formula & space group & case & method & remark & result \\
\hline
iron platinum oxide FePtO3 & R-3 & - & vdW-DF2 & not the ground state & density of electronic states g(E) within roughly 0.2 eV on either side of the Fermi level 0.878 states/eV per atom; largest local magnetic moment (spin contribution) 3.542 μB \\
LaYGa2In2 intermetallic & P-3m1 & - & DFT (LDA) & - & density of electronic states g(E) within roughly 0.2 eV on either side of the Fermi level 0.512 states/eV per atom \\
PdSbAs & Pmn21 & - & DFT (LDA) & - & density of electronic states g(E) within roughly 0.2 eV on either side of the Fermi level 0.396 states/eV per atom \\
magnesium yttrium carbide MgY3C & Pm-3m & +3% strain along [110], no Poisson relaxation & AM05 & - & density of electronic states g(E) within roughly 0.2 eV on either side of the Fermi level 1.374 states/eV per atom; elastic strain energy 7.393 meV/atom; stress along the uniaxial loading direction (positive for tension) 3.343 GPa \\